Calculated properties

compound	symmetry	system	method	cleavage energy [J/m²]
lithium hydroxide (LiOH)	P4/nmm	free-standing 2D crystal, 1 layer thick	PBEsol+D3(BJ)	0.5